At the MACE-MPA-0+D3(BJ) (machine-learned potential) level, Cd4SSeTe2 (space group Cm) shows a lowest ω_opt(Γ) (< 0 if imaginary) of 27.81 cm-1.
According to DFT-LDA, the Ca_Sr defect in cubic SrF2 (space group Fm-3m) (1 out of 8) has a calculated max. energy gap near EF of 6.622 eV and a calculated E_gap (HOMO-LUMO) of 6.622 eV.
At the DFT (r2SCAN) level, PbSnSTe(100) (space group Pmmn) (4.4 Å thick layer) shows a calculated Eg^dir of 1.348 eV.
According to DFT (PBE), CrTe (space group Fm-3m) has a unit-cell parameter a of 5.734 Å, a crystal density of 6.329 g/cm³, an average distance from each atom to its closest neighbor of 2.867 Å and a shortest nearest-neighbor distance of 2.867 Å.
According to PBE+D3(BJ), a neutral Ga-on-P antisite (site 1 of 3) in Ga5AlP3As3 (space group Pmm2) (24-atom cell) (remark: doubtful) has a net spin magnetization integrated over the cell of 0.469 μB and a highest spin moment of any atom of 0.182 μB.
According to r2SCAN+D3(BJ), the (110) surface of rock-salt ZnO (space group Fm-3m) (10.7 Å film) (remark: doubtful: it includes the strain energy of another functional's geometry) has a γ_surf of 2.04 J/m^2.
At the DFT (PBE) level, the Ga_Ge defect in C11b MoGe2 (1 out of 18) shows a unit-cell parameter a of 3.331 Å, a length of lattice vector c of 8.296 Å, a mean distance between the dopant and its 10 nearest neighbours of 2.748 Å and a ΔV/V (per-atom volumes) of -0.010 %.
At the PET-MAD-S 1.6 (machine-learned potential) level, BaSrTi2O6 (space group Fm-3m) shows an average volume per atom of 12.4 Å³ per atom.
According to DFT (r2SCAN), SrCa2AsBr3 (space group P4/mmm) has a transverse elastic wave velocity in the polycrystal of 2.549 km/s and a Debye temperature (elastic) of 265.7 K.
At the DFT (PBEsol) level, N substituting for O (next to 1 Ir) in KLaIrO4 (space group I4mm) (5% N) (remark: doubtful) shows an electronic DOS in a window of about ±0.4 eV centered on the Fermi energy of 0.515 states/eV per atom.
According to DFT (PBE), Mn2SbBi (space group P-6m2) has a ΔEf of 0.08 eV per atom.
At the DFT (PBE) level, GaAlAsSb(11-20) (space group R3m) (6.3 Å thick layer) shows a valence band maximum below the vacuum level of 4.93 eV.
At the DFT (PBEsol) level, the (100) surface of PbSnOF2 (space group Pmmn) (8.0 Å film) shows a γ_surf of 0.29 J/m^2.
At the DFT (PBEsol) level, Ta2WSi6(001) (space group C222) (6.6 Å thick layer) shows a work function Φ of 4.07 eV.
According to DFT (PBEsol), D019 MgCd3(0001) (10.0 Å thick layer) has an average distance from each atom to its closest neighbor of 3.060 Å, a vertical distance between the film's topmost and bottommost nuclei of 7.816 Å and a shortest nearest-neighbor distance of 3.046 Å.
At the DFT (PBEsol) level, Pt2CdZn(110) (space group P4/mmm) (6.1 Å thick layer) shows an electronic DOS in a window of about ±0.2 eV centered on the Fermi energy of 0.299 states/eV per atom.